trigonal Hf<sub>6</sub>In<sub>2</sub>N (space group P-3m1) was studied in r2SCAN, where its magnetic polarization J equals 0.084 T and its Fermi-level spin polarization equals -30 %.

huntite-type YCr<sub>3</sub>(BO<sub>3</sub>)<sub>4</sub> was studied in r²SCAN+U, where its magnetic polarization J equals 0.54 T.

tetragonal Y<sub>4</sub>Pt (space group I-42d) was studied in r2SCAN, where its magnetic polarization J equals 0.094 T and its Fermi-level spin polarization equals 9 %.

Within r2SCAN, orthorhombic KCuUS<sub>3</sub> (space group Cmcm) is found to have a magnetic polarization J of 0.16 T.

rhombohedral EuAl<sub>2</sub>As<sub>2</sub>O<sub>7</sub> (space group R32) was studied in r2SCAN, where its magnetic polarization J equals 0.45 T.

tetragonal Ti<sub>8</sub>Co<sub>3</sub>Ag (space group P4/mmm) was studied in r2SCAN, where its magnetic polarization J equals 0.10 T and its Fermi-level spin polarization equals 5 %.

monoclinic Na<sub>2</sub>CaUO<sub>4</sub> (space group P2/m) was studied in r²SCAN+U, where its magnetic polarization J equals 0.20 T.

tetragonal Ti<sub>2</sub>Mn<sub>5</sub>AlB<sub>2</sub> (space group P4/mbm) was studied in r2SCAN, where its magnetic polarization J equals 0.88 T and its Fermi-level spin polarization equals -68 %.

tetragonal BaYNiO<sub>4</sub> (space group I4mm) was studied in r²SCAN+U, where its magnetic polarization J equals 0.13 T and its Fermi-level spin polarization equals 100 %.

Within r2SCAN, orthorhombic TiCrFe (space group Amm2) is found to have a magnetic polarization J of 0.42 T and a Fermi-level spin polarization of 24 %.

hexagonal PuAgSn (space group P6<sub>3</sub>/mmc) was studied in r2SCAN, where its magnetic polarization J equals 0.95 T and its Fermi-level spin polarization equals 71 %.

Within r2SCAN, tetragonal Fe<sub>3</sub>Pt (space group I4/mmm) is found to have a magnetic polarization J of 2.07 T and a Fermi-level spin polarization of -60 %. When Fe3Pt (Cu3Au (L1_2) type, ordered, Pm-3m) is measured, the saturation moment per atom is 2.2 μB (extrapolated to 0 K, magnetization).

Within r2SCAN, Eu2PdZn (space group Pmc21) is found to have a magnetic polarization J of 1.62 T and a Fermi-level spin polarization of 23 %.

Within r2SCAN, tetragonal CoNiPt<sub>2</sub> (space group P4/mmm) is found to have a magnetic polarization J of 0.83 T and a Fermi-level spin polarization of -59 %.

Within r2SCAN, tetragonal Ni<sub>15</sub>ZnGe<sub>4</sub> (space group P4/mmm) is found to have a magnetic polarization J of 0.14 T and a Fermi-level spin polarization of -66 %.

trigonal CsLiNpBr<sub>6</sub> (space group P-31c) was studied in r²SCAN+U, where its magnetic polarization J equals 0.096 T.

orthorhombic KEuZnS<sub>3</sub> (space group Cmcm) was studied in r²SCAN+rVV10, where its magnetic polarization J equals 0.47 T and its Fermi-level spin polarization equals 100 %.

Within r²SCAN+U, tetragonal ScCrAsO<sub>6</sub> (space group P4<sub>2</sub>nm) is found to have a magnetic polarization J of 0.26 T.

Within r2SCAN, cubic MoNi<sub>4</sub>Rh (space group F-43m) is found to have a magnetic polarization J of 0.28 T and a Fermi-level spin polarization of -23 %.

Within r²SCAN+rVV10, KAc2US6 (space group R3) is found to have a magnetic polarization J of 0.039 T.

orthorhombic La<sub>4</sub>GeBiN (space group Cmcm) was studied in r²SCAN+rVV10, where its magnetic polarization J equals 0.075 T and its Fermi-level spin polarization equals 42 %.

triclinic Fe<sub>3</sub>Cr<sub>2</sub>Sn(PO<sub>4</sub>)<sub>6</sub> (space group P1) was studied in r²SCAN+U, where its magnetic polarization J equals 0.15 T and its Fermi-level spin polarization equals 7 %.

Within r²SCAN+U, LiCrV(PO4)2(OH)2 (space group P1) is found to have a magnetic polarization J of 0.27 T.

Within r2SCAN, tetragonal MnFe<sub>2</sub>PtN (space group P4/mmm) is found to have a magnetic polarization J of 1.91 T and a Fermi-level spin polarization of -65 %.